Simulation summary

Task: estimate the WC result for monoclinic La4Zn4AlIn3 (No. 6) (remark: doubtful: it includes the strain energy of another functional's geometry).
Answer: energy of formation -0.42 eV/atom

Q: What does r2SCAN meta-GGA give for the (10-10) surface of trigonal Sc3Pd2Cu (No. 164) (film thickness 11.9 Å)?
A: The work function is 3.33 eV.

Task: estimate the SCAN+rVV10 result for monoclinic Mg3ScAlSiO8 (No. 8) (remark: doubtful).
Answer: hole mass (harmonic mean over directions) 2.427 m_e

Q: What does DFT (PBEsol) give for Mo_Nb in orthorhombic Ag3NbS2Se2 (No. 35) (1-in-4 replacement)?
A: The net spin moment of the cell is 0.999 μB and the largest spin moment on one atom is 0.712 μB.

Q: What does vdW-DF2 give for a neutral Zn-on-Hf antisite in HfPd5Zn (P4/mmm) (28-atom cell)?
A: The density of states within about 0.4 eV of the Fermi level is 0.505 states/eV per atom.

Q: What does DFT (PBEsol) give for V_Y^{0} (site 2 of 2) in monoclinic Y6As5S (No. 12) (periodic cell with 36 atoms)?
A: The density of states within about 0.4 eV of the Fermi level is 0.187 states/eV per atom.

Q: What does PET-OMat-S (machine-learned potential) give for trigonal Nb6CN2 (No. 162)?
A: The lowest optical phonon at the zone centre (negative if imaginary) is 122.4 cm⁻¹.

Task: estimate the WC result for Sb_P in tetragonal Ba4P2S (No. 141) (1-in-8 replacement) (remark: doubtful: it includes the strain energy of another functional's geometry).
Answer: substitution energy 0.39 eV

Task: estimate the GAM result for Pt_Au (next to 10 Ag and 2 Au) in triclinic Au3Ag7 (No. 2) (1-in-9 replacement) (remark: doubtful: it includes the strain energy of another functional's geometry).
Answer: substitution energy 0.11 eV

Task: estimate the HSE06 hybrid DFT result for a neutral Nb-on-Rh antisite (site 2 of 2) in HfNbRh6 (P4/mmm) (32-atom cell).
Answer: density of states within about 0.4 eV of the Fermi level 0.444 states/eV per atom

Task: estimate the DFT (PBEsol) result for Y_Ba (site 3 of 4) in monoclinic Ba7In3O2 (No. 10) (1-in-14 replacement).
Answer: density of states within about 0.4 eV of the Fermi level 0.525 states/eV per atom

Q: What does rev-vdW-DF2 give for orthorhombic HfPdGa2 (No. 62) (remark: doubtful: it includes the strain energy of another functional's geometry)?
A: The energy of formation is -0.60 eV/atom.